Calculated properties

| compound | symmetry | system | method | theoretical E_gap [eV] | lab value |
|---|---|---|---|---|---|
| 2H-MoTe2 | P63/mmc | +1.2% shear strain between [11-20] and [0001] | HISS+SOC | 1.14 | unstrained MoTe2 (P63/mmc): band gap = 1.0 eV (single crystal, resistivity versus temperature) |
| oxygen difluoride | #141 | - | HISS | 7.33 | - |
| Sr2Ca4TeSe5 | #12 | - | optB86b-vdW | 1.83 | - |
| TaCuCo4 | #216 | - | HSE06 | 0.00 | - |
| CuScCl4 | I-4 | - | HSE06 | 4.04 | - |
| MoTaS2Se2 | #187 | - | r2SCAN+D3(BJ) | 0.00 | - |
| ordered In0.2Al0.8As0.8Sb0.2 | #160 | - | HSE06 | 1.31 | - |
| RuLiO3 | #47 | - | HSE06 | 0.00 | - |